crystal, system, theory, remark, result
"otherwise H-covered Ge(001)-2×1, strained by −3.0% in its plane", "reaction Cl* + H* → HCl(g) (recombinative desorption) at the two atoms of one dimer (Ge-Cl and Ge-H), 2.41 nm² cell", HSE06-D3(BJ)//r²SCAN+rVV10, not checked against measurements, "E_rxn to fully separated products 2.07 eV; E_rxn, adsorbed final state, no desorption 1.73 eV; desorption energy E_des (gaseous product) 0.34 eV"
a-HfO₂ with an OH site density of 6.7 sites/nm², "reaction [C4H9S]* + HfI4 → I* + [C4H9S]HfI3 at a full inhibitor layer of butanethiol (bound by BuSH + OH* → C4H9S* + H2O; 3.3 per nm²), less one molecule per cell,, 1.19 nm² cell", rev-vdW-DF2//r²SCAN+rVV10, not checked against measurements; one patch of a glass that a learned potential made, "reaction energy to the fully separated products, referenced to the separated reactants 0.15 eV"